crystal; space group; system; method; remark; result
AuInSn2; P4mm; -; r2SCAN meta-GGA; -; electronic DOS in a window of about ±0.2 eV centered on the Fermi energy 0.413 states/eV per atom
HgP₂; I4₁22; -; r2SCAN meta-GGA; -; mean atomic volume 22.6 A^3/atom
TeSePtS₆; Cm; -; HSE06+D3(BJ); -; electron effective mass 0.52 m0
ScInGaAl₃P₆; P3; -; DFT-LDA; -; mean atomic volume 21.6 A^3/atom
Sr₂CdPbS₄; P2/m; -; PET-OMAD-S (machine-learned potential); -; mean atomic volume 24.7 A^3/atom
Be3ZnSe3Te; Pm; -; r2SCAN meta-GGA; -; "ρ_calc 4.757 g cm⁻³; nearest-neighbor distance averaged over all atoms 2.313 Å; lattice parameter a 6.299 Å; unit-cell edge length b 3.805 Å; length of lattice vector c 6.653 Å; β (conventional cell) 90.33 deg"
Nb₃W; Pm3̄n; +3.38% [001]/[110] shear strain; vdW-DF3-opt2; -; "electronic DOS in a window of about ±0.2 eV centered on the Fermi energy 1.209 states/eV per atom; elastic strain energy 0.155 meV/atom; stress in shear 0.236 GPa"
Pb5S4Se; R-3m; -; PET-OMAD-S (machine-learned potential); -; bulk modulus 52 GPa
Ga₂PSb; R3m; -; r2SCAN meta-GGA; -; mean atomic volume 24.4 A^3/atom
Mn₂Ga₂Ge; P3̄m1; -; AM05; -; mean atomic volume 14.3 A^3/atom
Ag2SiTeO6; R3; -; MACE-MPA-0 (machine-learned potential); -; mean atomic volume 12.8 A^3/atom
InGa₂P₃; P3m1; +1.6% (0001) biaxial strain; GLLB-SC; -; calculated lowest direct bandgap 1.678 eV
TlAu₂Sb; R3̄m; -; DFT (PBEsol); -; θ_D from elastic constants 111.3 K
InGaBi₂; P3m1; -; HSE06 hybrid DFT; -; mean atomic volume 35.2 A^3/atom
MgZn₄S₄Se; R3m; +3% biaxial strain in (0001), no Poisson relaxation; r2SCAN meta-GGA; without LO-TO splitting; top zone-centre optical mode 368 1/cm
CaRu₂SiGe; I4mm; -; r2SCAN meta-GGA; -; mean atomic volume 17.4 A^3/atom
HfTaNb; Imma; -; DFT-LDA; -; electronic DOS in a window of about ±0.2 eV centered on the Fermi energy 1.709 states/eV per atom
AuAl; Pnma; -; HSE06 hybrid DFT; without LO-TO splitting; top zone-centre optical mode 348 1/cm
Ir₂Zn₃; R3̄m; -; r2SCAN meta-GGA; -; mean atomic volume 13.7 A^3/atom
Hf2Te3Se; Cm; -; rVV10; -; formation energy per atom -0.88 eV atom⁻¹
MoCuNi₂; I4̄m2; -; AM05; -; formation energy per atom 0.11 eV atom⁻¹
K₂CdSiSe₄; I4̄; -; rev-vdW-DF2; without LO-TO splitting; top zone-centre optical mode 391 1/cm
MgCd₂PClI₂; Pm; -; DFT (PBEsol); -; bulk modulus 21 GPa
Rb₂GeF₂Cl₄; I4/mmm; -; DFT-LDA; without LO-TO splitting; top zone-centre optical mode 573 1/cm